Simulation summary

Task: estimate the r2SCAN result for LiNbO3-type ZnTiO<sub>3</sub> (10-14).
Answer: specific surface energy 1.26 J m⁻²

Task: estimate the r2SCAN+U result for the (110) surface of CaFeO(AsO4) in P-1.
Answer: specific surface energy 0.45 J m⁻²

Task: estimate the r2SCAN+rVV10 result for TiTaN (01-11) in P3m1.
Answer: specific surface energy 2.53 J m⁻²

Q: What does r2SCAN+D4 give for Bi<sub>4</sub>SiSe<sub>7</sub> (10-12) in P-3m1?
A: The specific surface energy is 0.41 J m⁻².